First-principles data

When the reaction O-H* + ZrCp(NMe2)3 → O-Zr(C5H5)(NMe2)2* + HNMe2 (first ligand exchange) on chlorinated α-Al2O3(0001) with 5.1 on-top Cl and 5.1 bridging OH per nm² (1.37 nm² surface cell) is calculated with rev-vdW-DF2//r²SCAN+rVV10 (remark: r2SCAN+rVV10 missed its lab check on barriers; a higher saddle may lie on the way; a lower path may exist; the saddle covers only a later part of the step), the activation barrier (from an intermediate) is 4.41 eV and the transition-state energy (relative to the separated reactants) is 1.85 eV.
When the etch step (*Si)2(*SiH)Si• + NF3(g) → (*Si)2(*SiH)SiF + NF2(g) (the dangling bond taking F from NF3) on Si(100)(2×1) with two H atoms per dimer (one on each Si) (1.18 nm² surface cell) is calculated with HSE06-D3(BJ)//r²SCAN+rVV10 (remark: this method missed its lab check on barriers; semilocal DFT tends to lower or remove radicals' barriers), the activation barrier (from the adsorbed state) is 0.26 eV, the transition-state energy (relative to the separated reactants) is 0.15 eV, the reverse barrier (from the adsorbed products) is 3.45 eV and the overall barrier (largest rise from any state to a later one, desorption included) is 0.26 eV.
We ran RPBE//r²SCAN+rVV10 on the etch step (*NH)(*O)2SiF + HF(g) + H2O(g) → (*NH)(*O)SiF2 + *OH + H2O(g) (HF breaking the Si-O back bond, with H2O as the proton's relay; NH in place of one of the site's O neighbours) on α-cristobalite SiO2(101) with 4.9 single silanols per nm² (1.63 nm² cell) (remark: r2SCAN+rVV10 missed its lab check on barriers) and found that its activation barrier (from the adsorbed state) is 1.65 eV, its transition-state energy (relative to the separated reactants) is 0.89 eV and its reverse barrier (from the adsorbed products) is 0.75 eV.
We ran HSE06-D3(BJ)//r²SCAN+rVV10 on the etch step (*Ge)SiH3 + *Ge-H → *Ge + *Ge + SiH4(g) (SiH4 leaving, with a neighbour's H; once the site has reacted with 2 H2) on Si0.5Ge0.5(100)-(2×1), with one H on each dimer atom (at the Si that starts bonded to H at 1.48, H at 1.48, H at 1.49 and Ge at 2.39 Å, whose 2.39 Å bond breaks, 1.22 nm² cell) (remark: r2SCAN+rVV10 missed its lab check on barriers; one random arrangement of the alloy) and found that its activation barrier is 1.57 eV.